Calculated properties

Formula, Case, Method, Remark, log10 of the gas pressure in bar at 25 °C, log10 of the gas pressure in bar at 100 °C, log10 of the gas pressure in bar at 400 °C
one nitrogen atom introduced into the amorphous Al60Ti40 structure, "averaged over cells, 50% occupancy of the most stable site in equilibrium with ideal N2 gas", RPBE on rescaled r2SCAN geometries, not checked against measurements; a learned potential made the glass, -69.7, -53.9, -26.0
one fluorine atom introduced into the amorphous Ru72B28 structure, "averaged over cells, 50% occupancy of the most stable site in equilibrium with ideal F2 gas", RPBE on rescaled r2SCAN geometries, "not checked against measurements; a most stable site has a host atom moved to another place, and a lower one may have been missed; a site's energy may be too low, if the glass itself settled; a learned potential made the glass", 0.0, 1.7, 4.4
an extra F atom in amorphous Ir45Ta55, "mean over cells, most stable site half filled in equilibrium with ideal F2 gas", r2SCAN, "not checked against measurements; a site's energy may be too low, if the glass itself settled; a most stable site has a host atom moved to another place, and a lower one may have been missed; the search's rougher settings may have chosen the wrong site or path; a learned potential made the glass", -87.3, -68.0, -33.8
one fluorine atom introduced into the amorphous Ta50N32O18 structure, "averaged over cells, 50% occupancy of the most stable site in equilibrium with ideal F2 gas", PBEsol on rescaled r2SCAN geometries, "not checked against measurements; a site's energy may be too low, if the glass itself settled; a cell of the glass isn't fully settled; a most stable site has a host atom moved to another place, and a lower one may have been missed; a learned potential made the glass", -133.2, -104.7, -54.3
one nitrogen atom introduced into the amorphous TaC structure, "averaged over cells, 50% occupancy of the most stable site in equilibrium with ideal N2 gas", r2SCAN, "not checked against measurements; the glass itself settled at a site, which makes this unsure; a cell of the glass isn't fully settled; a most stable site has a host atom moved to another place, and a lower one may have been missed; a site's energy may be too low, if the glass itself settled; a learned potential made the glass", -56.9, -43.7, -20.3